1. hydroxylated m-HfO2(-111) surface (OH coverage: 2.3 nm⁻² terminal, 2.3 nm⁻² bridging), band of the antisymmetric C-H stretch of CH3 bonded to In (4 modes per cell) at the reacting site after the step O-H* + InMe3 → O-InMe2* + CH4, 1.3 nm² surface cell: r²SCAN+rVV10 (remark: such values missed their lab check in r2SCAN+rVV10; noisy force constants; the product may have lower forms) lowest harmonic normal-mode frequency within the band 3087 cm-1, highest harmonic frequency in the band 3130 cm-1, harmonic frequency ω seen with the IR field perpendicular to the surface plane 3100 cm-1, ν̃_harm for in-plane polarised light 3115 cm-1
2. 4H-SiC (space group P63mc), C on Si's site next to N on C's site, in its lowest form at each charge: DD-r²SCAN (remark: not checked against measurements) V_rel (q = -1, EF = VBM) -7.0 Å³, defect relaxation volume in charge state -1 at EF = E_CBM -7.4 Å³, strain derivative of the defect formation energy, dE_f/dε, for biaxial tension in the (001) plane, q = -1, EF at the VBM 140 meV/%, dE_f/dε for uniaxial stress ∥ [100] (ε > 0 in tension, q = -1, EF = E_VBM, min. over orientations) -8 meV/%, max. dE_f/dε over orientations (uniaxial stress ∥ [100], tensile ε > 0, q = -1, EF = E_VBM) 183 meV/%
3. monoclinic Ga2O3, N_{O}-Zn_{Ga} complex, charge 0, on the O site with 3 Ga at 1.84 to 1.94 Å and the Ga site with 4 O at 1.84 to 1.87 Å, atom: Ga with 3 O at 1.84 to 1.87 Å and 1 N at 1.93 Å, 1.9 Å from the defect: r²SCAN ground-state Bader charge of Ga 1.84 e, Bader charge difference Δq of Ga (defective minus pristine crystal) -0.07 e
4. SiH4 adsorbed on Si-terminated MnP-type RhSi(011) (axes b < a < c) precovered with 4.4 CH2CHCH2 per nm², supercell area of 1.58 nm²: rev-vdW-DF2 net QTAIM charge on the adsorbate 0.00 e, ΔΦ (after minus before adsorption) 0.02 eV, ω_max of the adsorbate (harmonic) 2188 cm-1